Simulation summary

(101) surface of α-cristobalite SiO2 with Si-CH3 groups at a coverage of 4.9 nm⁻², surface C atom (bonded to 3 H, and to C of the adsorbate; 0.5 Å above the adsorbate-free surface's top heavy atom) beside reacted CO (turned into C2H3O (with CH3 from the slab, on Si)), areal coverage of 0.61 per square nanometer
functional: r2SCAN ΔSCF on r2SCAN+rVV10 geometries
remark: its lab check passed, but had no case like this; other products may be lower
C 1s binding energy (referenced to the vacuum level of the adsorbate-free surface, calibrated to one measured line): 289.91 eV